* bare (100) face of W, one impact of a neutral 25 eV He atom, perpendicular impact on a slab at 0 K, lateral offsets of 1.45 Å from an uppermost W and 1.35 Å from W lying 1.5 Å below the top, depth positive below the highest host atom: r²SCAN molecular dynamics (remark: one trajectory, not a mean) instantaneous depth of the bombarding particle 409.5 fs into the trajectory 3.05 Å
* TiN(100) surface without adsorbates, one impact of a neutral 25 eV Cl atom, incidence angle 0°, b = 1.08 Å from the topmost N and b = 1.12 Å from Ti 0.2 Å below the top, T_slab = 0 K, depth below the uppermost host atom, negative above: r²SCAN molecular dynamics (remark: one trajectory, not a mean) instantaneous depth of the bombarding particle 41.5 fs into the trajectory -0.48 Å, instantaneous depth of the bombarding particle 63.1 fs into the trajectory -0.92 Å, instantaneous depth of the bombarding particle 98.7 fs into the trajectory -1.89 Å, instantaneous depth of the bombarding particle 128.5 fs into the trajectory -2.95 Å, instantaneous depth of the bombarding particle 144.7 fs into the trajectory -3.45 Å, instantaneous depth of the bombarding particle 183.3 fs into the trajectory -4.44 Å